crystal & space group & system & method & remark & result \\
\hline
RhCoPtAl$_3$ & P4mm, No. 99 & neutral $\mathrm{Va_{Al}}$ defect (next to 4 Pt and 4 Rh), 24-atom supercell & DFT (PBE) & - & density of states within about 0.4 eV of the Fermi level 0.375 states/eV per atom; spin polarisation near the Fermi level 14.85 %; net spin moment of the cell 1.693 μB; largest spin moment on one atom 0.496 μB \\
MnFe$_3$ & Cmmm, No. 65 & $\mathrm{Co_{Mn}}$ defect, 25% Co substitution & TPSS & doubtful & density of states within about 0.4 eV of the Fermi level 0.939 states/eV per atom; spin polarisation near the Fermi level 19.88 %; net spin moment of the cell 31.56 μB; largest spin moment on one atom 2.349 μB \\
MgHgB4C4 & P2/m & neutral B vacancy (site 2 of 2), 40-atom cell & DFT (PBE) & - & density of states within about 0.4 eV of the Fermi level 0.246 states/eV per atom \\
Si$_2$CGe & P3m1, No. 156 & - & DFT (PBEsol) & - & density of states within about 0.4 eV of the Fermi level 0.231 states/eV per atom \\